Simulation summary

| formula | system | functional | remark | product complex (PC) electronic energy relative to infinitely separated reactants [kJ mol⁻¹] |
|---|---|---|---|---|
| the aqueous cleavage of the Si-O bond of Si(OH)2F-OSi(OH)3 (a cluster model of SiO2) by HF | 2 further explicit waters, etchant at 1 mol/L, associative path | ωB97M-V/SMD//B3LYP-D4 | this method missed its lab check | -53.4 |
| rupture of the Si-N bond of Si(NHSiH₃)(NH₂)₂-NH₂ (cluster model of silicon nitride) in aqueous solution by the anion HO₂⁻ with its O-O bond kept | 3 further explicit waters, etchant at 1 mol/L, associative path | ωB97M-V/SMD//B3LYP-D4 | this method missed its lab check | -75.9 |
| reaction of the OH⁻ anion with Ge(SiH₃)(OH)₂–SiH₃ (model compound for SiGe) that cleaves the Ge–Si linkage in water | 1 further explicit water, etchant at 1 mol/L, associative path | ωB97M-V/SMD//B3LYP-D4 | this method missed its lab check; with so few waters the separated reactants lie too high, so the etchant seems too reactive | -77.0 |
| hydrated OH⁻ cleaving the Ge-Ge bond of Ge(OGeH₃)₂(GeH₃)-GeH₃, a cluster model of Ge under its native oxide | 3 further explicit waters, etchant at 1 mol/L, associative path | ωB97M-V/SMD//B3LYP-D4 | this method missed its lab check | -65.7 |
| reaction of the HF₂⁻ anion with Si(GeH₃)(OH)₂–GeH₃ (model compound for SiGe) that cleaves the Si–Ge linkage in water | 1 further explicit water, etchant at 1 mol/L, associative path | ωB97M-V/SMD//B3LYP-D4 | this method missed its lab check; with so few waters the separated reactants lie too high, so the etchant seems too reactive | -143.0 |
| hydrolytic Si–N scission mediated by aqueous NH₃ in a Si(NH₂)(OH)₂-NH₂ cluster representing silicon nitride | 3 further explicit waters, etchant at 1 mol/L, associative path | ωB97M-V/SMD//B3LYP-D4 | this method missed its lab check | -95.1 |
| cleavage of the Si–O bond of Si(OH)F₂-OH by HF in the presence of H₃O⁺ in water | 3 further explicit waters, etchant at 1 mol/L, its parts already together, associative path | ωB97M-V/SMD//B3LYP-D4 | this method missed its lab check | -54.5 |
| the aqueous cleavage of the Hf-O bond of Hf(OH)3-OHf(OH)3 (a cluster model of HfO2) by F⁻ | 2 further explicit waters, etchant at 1 mol/L, a path on which the metal first binds the new group | ωB97M-V/SMD//B3LYP-D4 | this method missed its lab check; includes the metal's uptake of water; the metal may hold too few waters; forms with a further bridge, which can be much lower, were left out | -138.6 |
| nucleophilic cleavage by F⁻ of the Si–N bond in the Si(NH₂)₂(OH)-NHSiH₃ cluster model of Si3N4 in aqueous media | 1 further explicit water, etchant at 1 mol/L, associative path | ωB97M-V/SMD//B3LYP-D4 | this method missed its lab check; with so few waters the separated reactants lie too high, so the etchant seems too reactive | -57.4 |
| breaking of the silicon-silicon bond in SiH₂(OH)-SiH₃ (a molecular model of silicon) by the NH₂O⁻ ion in water | 3 further explicit waters, etchant at 1 mol/L, associative path | ωB97M-V/SMD//B3LYP-D4 | this method missed its lab check | -163.7 |
| reaction of the HF₂⁻ anion with Hf(OH)F₂–OHf(OH)₃ (model compound for HfO₂) that cleaves the Hf–O linkage in water | 3 further explicit waters, etchant at 1 mol/L, a path on which the metal first binds the new group | ωB97M-V/SMD//B3LYP-D4 | this method missed its lab check; includes the metal's uptake of water; the metal may hold too few waters; forms with a further bridge, which can be much lower, were left out | -255.7 |
| H₃PO₄-induced splitting of YF₂(H₂O)-OY(OH)₂(H₂O) (Y₂O₃ model cluster) at its Y–O bond under aqueous conditions | 3 further explicit waters, etchant at 1 mol/L, a path on which the metal first binds the new group | ωB97M-V/SMD//B3LYP-D4 | this method missed its lab check; includes the metal's uptake of water; the metal may hold too few waters; forms with a further bridge, which can be much lower, were left out | -241.2 |
| breaking of the silicon-silicon bond in Si(SiH₃)(OH)₂-SiH₃ (a molecular model of silicon) by the OH⁻ ion in water | 2 further explicit waters, etchant at 1 mol/L, associative path | ωB97M-V/SMD//B3LYP-D4 | this method missed its lab check | -186.4 |
| OH⁻-mediated breaking of the Si–H bond of SiH(NH₂)₂–H in water (cluster model for H-rich nitride or polysilazane) | 3 further explicit waters, etchant at 1 mol/L, associative path | ωB97M-V/SMD//B3LYP-D4 | this method missed its lab check | -120.9 |
| Si–O bond-breaking reaction of SiF₃-OSiH₃ (SiO₂ cluster model) in water with NH₂OH as the O-nucleophile | 3 further explicit waters, etchant at 1 mol/L, associative path | ωB97M-V/SMD//B3LYP-D4 | this method missed its lab check | -71.7 |
| the aqueous cleavage of the Si-N bond of SiF3-NHSiH3 (a cluster model of silicon nitride) by OH⁻ | 2 further explicit waters, etchant at 1 mol/L, associative path | ωB97M-V/SMD//B3LYP-D4 | this method missed its lab check | -179.5 |